DFT results

| Crystal | Case | Functional | Remark | Result |
|---|---|---|---|---|
| amorphous SiO2 with 4.1×10¹⁴ OH/cm² | reaction O-H* + SiH(NMe2)3 → O-SiH(NMe2)2* + HNMe2 (SiH(NMe2)3 = tris(dimethylamino)silane) at a full inhibitor layer of (dimethylamino)trimethylsilane (bound by SiMe3(NMe2) + H* → SiC3H9* + C2H7N; 2.8 per nm²), in-plane cell area 1.45 nm² | optB88-vdW//r2SCAN+rVV10 | not checked against measurements; one patch of a glass that a learned potential made; the by-product is still bonded; the slab has a lower form | energy change on going from the separated reactants to an intermediate that retains the by-product 1.19 eV |
| Ru(0001) (clean surface) | reaction [C6H17N2Si]* + HfCpCl3 → Cl* + [C6H17N2Si]Hf(C5H5)Cl2* (HfCpCl3 = trichloro(cyclopentadienyl)hafnium) at a full inhibitor layer of bis(dimethylamino)dimethylsilane (bound by SiMe2(NMe2)2 → SiC6H17N2* + ½ H2; 1.9 per nm²), in-plane cell area 1.57 nm² | optB88-vdW//r2SCAN+rVV10 | not checked against measurements | E(adsorbed products) − E(separated reactants) -0.51 eV |